With rVV10, we obtain for MoV₃Se₈ (Pm) a D(E) averaged from about 0.4 eV below to about 0.4 eV above EF of 0.514 states/eV per atom, a spin polarization near the Fermi level of -14.58 % and a largest on-site spin moment of 0.933 μ_B.
Calculations on a substitutional platinum impurity at the copper site (Pt_Cu) in B2 PdCu (1 out of 16) with MS1 (remark: doubtful) yield a D(E) averaged from about 0.4 eV below to about 0.4 eV above EF of 0.980 states/eV per atom.
Calculations on a substitutional cadmium impurity at the gallium site (Cd_Ga) in MgPd₂Ga (P4/mmm) (1 out of 8) with DFT (r2SCAN) yield a D(E) averaged from about 0.4 eV below to about 0.4 eV above EF of 0.369 states/eV per atom.
Calculations on Ti2Si (P31m) with AM05 yield a D(E) averaged from about 0.4 eV below to about 0.4 eV above EF of 0.738 states/eV per atom.
With WC, we obtain for a substitutional platinum impurity at the copper site (Pt_Cu) (site 1 of 3) in Mg₂HfCu₉ (R3̄m) (1 out of 36) a D(E) averaged from about 0.4 eV below to about 0.4 eV above EF of 0.483 states/eV per atom.
With HSE12, we obtain for 1T'-tantalum ditelluride (remark: doubtful: a reported test of magnetic order or of stability may not show what is said of it) a D(E) averaged from about 0.4 eV below to about 0.4 eV above EF of 0.276 states/eV per atom.
Calculations on Mn substituting for Fe (site 4 of 4) in NbMo3Fe8 (P3m1) (1 in 24) with HISS yield a D(E) averaged from about 0.4 eV below to about 0.4 eV above EF of 0.315 states/eV per atom, a spin polarization near the Fermi level of 31.70 %, a total magnetic moment per cell of 67.16 μ_B and a largest on-site spin moment of 3.268 μ_B.
With hybrid DFT (HSE06), we obtain for a substitutional copper impurity at the cobalt site (Cu_Co) in Nb₂Cr₃Co (R3̄m) (1 out of 4) a D(E) averaged from about 0.4 eV below to about 0.4 eV above EF of 0.768 states/eV per atom.
With DFT (r2SCAN), we obtain for a neutral zinc antisite on the aluminum site (Zn_Al) in Zn₃Al (I4/mmm) (periodic cell with 32 atoms) a D(E) averaged from about 0.4 eV below to about 0.4 eV above EF of 0.284 states/eV per atom.
With r2SCAN+SOC, we obtain for Ta₂NbRu (Fm3̄m) a D(E) averaged from about 0.4 eV below to about 0.4 eV above EF of 0.640 states/eV per atom.
Calculations on Y₂Cu₂Se (P6̄m2) with DFT (PBEsol) yield a D(E) averaged from about 0.4 eV below to about 0.4 eV above EF of 0.623 states/eV per atom.
Calculations on TaPt₃Se₈ (P3̄m1) with OFR2 yield a D(E) averaged from about 0.4 eV below to about 0.4 eV above EF of 0.246 states/eV per atom.
With revTPSS, we obtain for C15 HfCr₂ a D(E) averaged from about 0.4 eV below to about 0.4 eV above EF of 0.718 states/eV per atom.
Calculations on a substitutional silver impurity at the zirconium site (Ag_Zr) in WC-type zirconium monotelluride (1 out of 18) with r2SCAN+SOC yield a D(E) averaged from about 0.4 eV below to about 0.4 eV above EF of 0.367 states/eV per atom.
Calculations on a neutral carbon antisite on the chromium site (C_Cr) (site 2 of 2) in MoCrC₂ (P3̄m1) (periodic cell with 32 atoms) with HISS yield a D(E) averaged from about 0.4 eV below to about 0.4 eV above EF of 0.299 states/eV per atom.
Calculations on a neutral vacancy on the hafnium sublattice (V_Hf) (site 2 of 2) in Hf₃FePt₁₂ (P4/mmm) (periodic cell with 32 atoms) with DFT (PBEsol) yield a D(E) averaged from about 0.4 eV below to about 0.4 eV above EF of 0.641 states/eV per atom, a spin polarization near the Fermi level of -8.52 %, a total magnetic moment per cell of 9.358 μ_B and a largest on-site spin moment of 3.447 μ_B.